Computed values

crystal  symmetry  case  functional  result  experimental value
Mg4GeHfO8  P3m1  -  MACE-MPA-0 (machine-learned potential)  lowest ω_opt(Γ) (< 0 if imaginary) 24.92 cm⁻¹  -
ordered LiMg₀.₅Hg₀.₅  Fm-3m  -  DFT (PBE)  lowest ω_opt(Γ) (< 0 if imaginary) 117.9 cm⁻¹  -
Sr₂TaSnO₆  P4/mmm  -  MACE-MPA-0 (machine-learned potential)  lowest ω_opt(Γ) (< 0 if imaginary) 11.45 cm⁻¹  -
K2TaNbO6  P4/mmm  -  DFT (PBE)  lowest ω_opt(Γ) (< 0 if imaginary) -219.3 cm⁻¹; mean electronic dielectric constant ε_∞ 5.999; mean long-wavelength refractive index 2.449  KTa0.5Nb0.5O3 (alloy): refractive index = 2.275 (film, at 488 nm)
HfTi3Si8  C222  -  PET-MAD-S 1.6 (machine-learned potential)  lowest ω_opt(Γ) (< 0 if imaginary) 146.6 cm⁻¹  -
alpha-diplatinum silicide  -  -  DFT (PBEsol)  lowest ω_opt(Γ) (< 0 if imaginary) 136.9 cm⁻¹  -
Be₁₂Pt  I4/mmm  +0.75% uniaxial strain along [001]  DFT (PBE)  lowest ω_opt(Γ) (< 0 if imaginary) 99.27 cm⁻¹  -
cadmium chloride (CdCl₂)  -  nanosheet, +0.8% biaxial strain in its plane  DFT (PBEsol)  lowest ω_opt(Γ) (< 0 if imaginary) 125.7 cm⁻¹  -
PtCuAl  P3m1  -  PET-OMat-S (machine-learned potential)  lowest ω_opt(Γ) (< 0 if imaginary) 87.01 cm⁻¹  -
D022 zirconium trialuminide  -  -  DFT-LDA  lowest ω_opt(Γ) (< 0 if imaginary) 127.7 cm⁻¹  -
Ga₂NP  P3m1  on the lattice of Al2NP  MACE-MPA-0 (machine-learned potential)  lowest ω_opt(Γ) (< 0 if imaginary) 89.14 cm⁻¹  -
CsLuS₂O₈  C2/m  -  MACE-MPA-0+D3(BJ) (machine-learned potential)  lowest ω_opt(Γ) (< 0 if imaginary) -68.48 cm⁻¹  -
ordered In₀.₇₅Ga₀.₂₅Sb  P-43m  -  MACE-MPA-0+D3(BJ) (machine-learned potential)  lowest ω_opt(Γ) (< 0 if imaginary) 38.99 cm⁻¹  -
copper indium telluride (CuInTe₂)  P3m1  -  DFT-LDA  lowest ω_opt(Γ) (< 0 if imaginary) 27.28 cm⁻¹  -
MoSTe  R3m  -  DFT-LDA  lowest ω_opt(Γ) (< 0 if imaginary) 164.6 cm⁻¹  -
NaLaHf₂O₆  P4/mmm  -  DFT (PBE)  lowest ω_opt(Γ) (< 0 if imaginary) -76.22 cm⁻¹  -
PtPb2  P-3m1  on the lattice of PtSb2  PBE+D3(BJ)  lowest ω_opt(Γ) (< 0 if imaginary) 99.75 cm⁻¹  -
Ag₆GeMoS₈  Pm  -  PET-OMat-S (machine-learned potential)  lowest ω_opt(Γ) (< 0 if imaginary) 21.38 cm⁻¹  -
TaW₆  I4/mmm  -  DFT (PBE)  lowest ω_opt(Γ) (< 0 if imaginary) 78.66 cm⁻¹  -
TiTaAl₆  P4/mmm  -  PET-OMat-S (machine-learned potential)  lowest ω_opt(Γ) (< 0 if imaginary) 130.1 cm⁻¹  -
SrGaGeH  P3m1  +1% biaxial strain in the (10-10) plane  DFT (PBEsol)  lowest ω_opt(Γ) (< 0 if imaginary) 113.1 cm⁻¹  -
ordered W₀.₅Mo₀.₅  Cmmm  -1.5% biaxial strain in the (010) plane  DFT (PBE)  lowest ω_opt(Γ) (< 0 if imaginary) 153.3 cm⁻¹  -
K₂SnGeO₄  C2  -  DFT (PBEsol)  lowest ω_opt(Γ) (< 0 if imaginary) 43.49 cm⁻¹; mean electronic dielectric constant ε_∞ 3.940; mean long-wavelength refractive index 1.985  -
CeLaFe2Ge2  P4mm  -  PET-OMat-S (machine-learned potential)  lowest ω_opt(Γ) (< 0 if imaginary) 82.82 cm⁻¹  -